{"formula": "half-Heusler TaRhSn", "xc": "r2SCAN+rVV10", "mean atomic volume [Å^3/atom]": 19.3}
{"formula": "orthorhombic La₂Cu₃", "sg": "No. 63", "xc": "DFT-r2SCAN", "remark": "the magnetic order is undecided", "largest atomic magnetic moment [μ_B]": 0.10, "saturation magnetisation μ_0M_s [T]": 0.03, "absolute DOS spin polarization at E_F [%]": 10}
{"formula": "cubic Sc₆Ga₂O", "sg": "No. 225", "xc": "r2SCAN+rVV10", "largest atomic magnetic moment [μ_B]": 0.28, "saturation magnetisation μ_0M_s [T]": 0.26, "absolute DOS spin polarization at E_F [%]": 70, "lowest energy among non-FM spin configurations, referenced to FM [meV per magnetic atom]": 5}
{"formula": "tetragonal Ba₃Hf₂Se₇", "sg": "No. 139", "xc": "G₀W₀@r2SCAN (with r2SCAN's spin-orbit coupling added)", "theoretical smallest direct gap from G0W0 with spin-orbit coupling [eV]": 1.55, "theoretical E_g,dir − E_g (G0W0+SOC) [eV]": 0.24}
{"formula": "La4Sn2Sb", "sg": "I-42d", "xc": "DFT-r2SCAN", "formation energy from the elements [eV/atom]": -1.06}
{"formula": "monoclinic Y₃ThO₆", "sg": "No. 11", "xc": "DFT-r2SCAN", "rigidity modulus [GPa]": 70, "elastic modulus [GPa]": 184}
{"formula": "double perovskite Ba2NiMoO6", "sg": "Fm-3m", "xc": "r2SCAN+U", "elongation of the Wulff shape": 1, "flatness of the Wulff construction": 1, "average surface energy of the equilibrium crystal shape [J/m²]": 1.04, "energy of formation for a particle 5 nanometres in size [eV/atom]": -2.378}
{"formula": "rhombohedral Pr₂Ni₃Ga", "sg": "No. 166", "xc": "DFT-PBEsol", "rigidity modulus [GPa]": 25, "elastic modulus [GPa]": 71}
{"formula": "orthorhombic HfTi₂", "sg": "No. 63", "case": "non-spin-polarized", "xc": "DFT-r2SCAN", "formation energy from the elements [eV/atom]": 0.03}
{"formula": "monoclinic Ga₅P₃Te₃", "sg": "No. 7", "xc": "r2SCAN+rVV10", "formation energy from the elements [eV/atom]": -0.42}
{"formula": "rhombohedral Sc₂GeS", "sg": "No. 166", "xc": "DFT-r2SCAN", "mean atomic volume [Å^3/atom]": 19.5}
{"formula": "La2MgRu2", "sg": "C2/c", "case": "(11-1) surface", "xc": "the study of adsorption in HSE06+D4 (starting from r2SCAN's structures)", "H* adsorption energy ΔE_ads (hybrid DFT, HSE06+D4) [eV]": -1.27}